Calculated properties

[DFT-r2SCAN] TiCuPt3Al [Amm2]: formation enthalpy = -0.8 eV per atom
[DFT-r2SCAN] In4Pt3Pd [Im-3m]: length of lattice vector a = 6.557 Å, calculated density = 13.56 g/cc, average nearest-neighbor distance ⟨dNN⟩ = 2.839 Å, shortest In nearest-neighbour distance = 2.839 Å, distance from In to its farthest first-shell neighbor = 2.839 Å
[LAK] AgNiPt4 [P4/mmm], spins ferromagnetic (remark: doubtful: it includes the strain energy of another functional's geometry): formation enthalpy = -0.1 eV per atom
[DFT-PBEsol] VMnFeGa [F-43m]: Hill-averaged Poisson ratio = 0.286, polycrystalline longitudinal elastic wave velocity vl = 6.841 km s⁻¹, transverse elastic wave velocity in the polycrystal = 3.747 km s⁻¹, Debye temperature ΘD from the average sound velocity = 551.2 K
[PET-MAD-S 1.6 (machine-learned potential)] Pb2SnMg3As3Sb3 [Cm], on the lattice of Cd3SnPb2As3Sb3: incompressibility = 35 GPa
[optPBE-vdW] V2Y2O7 [Fd-3m], at 6 GPa: magnetization M = 0.2 μB per atom
[TPSS] Cu3W [Immm]: density of states within about 0.4 eV of the Fermi energy = 0.615 states/eV per atom
[DFT-HSE06] ZnRu2CrN [P4/mmm]: calculated energy gap = 0.0 eV
[PET-OMat-S (machine-learned potential)] Pd4Ge [P-1]: incompressibility = 148 GPa
[r2SCAN+SOC] AlRuCaBaO6 [F-43m] (remark: not the ground state): maximum atom-resolved spin moment = 1.932 μ_B, magnitude of the largest atomic orbital magnetic moment = 0.023 μ_B
[WC] hcp nickel [P6_3/mmc], +3% uniaxial strain along [0001], other dimensions held: magnetization M = 0.6 μB per atom; vs experiment: unstrained Ni (Fm-3m): saturation moment per atom = 0.6 μB (bulk value)
[AM05] cubic double perovskite strontium aluminum niobate, +1.5% biaxial strain in the (001) plane (remark: doubtful): hole effective mass (harmonic mean over directions) = 1.166 mₑ